Simulation summary

- beta-Si3N4 (P63/m), Ag on Si's site, charge 0, spin 3/2, about Cs symmetry, nucleus: Si with 4 N at 1.72 to 1.73 Å, 1.73 Å from the atom with the most spin, the lower in axial coupling's size of 2 such: DD-PBE0 on HSE06 geometries atomic spin population (Voronoi partitioning) 0.003 electrons
- monoclinic hafnia (P2$_1$/c), $\mathrm{Sc_{Hf}}$-$\mathrm{W_{Hf}}$ pair, charge -1, spin 1, about C1 symmetry, nucleus: Hf with 7 O at 2.04 to 2.24 Å, 3.41 Å from the atom with the most spin: DFT-HSE06 atomic spin population (Voronoi partitioning) 0.003 electrons, d contribution to the site's PAW-sphere spin magnetisation 0.002 electrons
- ZrSiO$_4$ (zirconium orthosilicate) (I4$_1$/amd), $\mathrm{Y_{Zr}}$-$\mathrm{H_{i}}$ pair, charge -1, spin 1/2, about C1 symmetry, nucleus: Zr with 8 O at 2.16 to 2.35 Å and 1 H at 2.55 Å, with the most spin: r2SCAN on HSE06 geometries (remark: not checked against measurements; this charge is never the stable one) C$_Q$(⁹¹Zr) -43.0 MHz
- gaseous Cr(CO)5(CNMe), name: pentacarbonyl(methyl isocyanide)chromium: binary-encounter-Bethe (BEB) theory on Hartree-Fock orbitals with an ωB97M-V threshold (remark: not checked against measurements; its ionization threshold is unsure) total electron-impact ionization cross section at the peak 22.5 Å², incident electron energy at maximum ionization cross section 94 eV
- the aqueous cleavage of the Si-N bond of SiF3-NHSi(NH2)3 (a cluster model of silicon nitride) by OH⁻, 3 further explicit waters, etchant at 1 mol/L, associative path: ωB97M-V/C-PCM//B3LYP-D4 (remark: this method missed its lab check; in ωB97M-V/SMD it lies below a neighboring minimum, so is no barrier from that side) Gibbs free energy change at 25 °C from the isolated reactants to the third transition state (transfer of hydrogen) -19.5 kJ mol⁻¹
- gas-phase dissociative ionization e⁻ + Ti(OMe)4(AsH3) → Ti(OMe)3(AsH3)⁺ + OCH3 + 2 e⁻: B2GP-PLYP-D3(BJ)//ωB97X-D3(BJ) (remark: not checked against measurements) thermochemical onset at 0 K 9.14 eV
- otherwise adsorbate-free InP(001) in the 2×4 mixed-dimer structure, reaction C(CH3)3* → H* + CH2C(CH3)2(g) (β-hydride elimination; the group's β H atom goes to a surface P atom that is bonded to its site) at the two atoms of one dimer (In-C(CH3)3 and bare P), 2.77 nm² slab cell: RPBE//r2SCAN+rVV10 (remark: not checked against measurements) reaction energy to the separated products 0.10 eV, ΔE$_r$ to the adsorbed product state, prior to desorption 0.05 eV, energy needed to release the adsorbed product into the gas phase 0.06 eV
- amorphous SiO$_2$ with a free OH surface concentration of 1.4 × 10¹⁴ cm⁻², one impact of a neutral 50 eV Ar atom, incident along the normal, aimed at a point 0.1 Å from the highest Si atom, on a line that passes 1.28 Å from O at the top and 1.96 Å from H 0.1 Å above the top, slab at 0 K: r2SCAN+rVV10 on r2SCAN geometries (remark: not checked against measurements; the slab is thin for this impact; one trajectory, not a mean; a learned potential made the glass) net energy change of the relaxed slab plus any departed species at rest, relative to the pristine slab and the free projectile 4.80 eV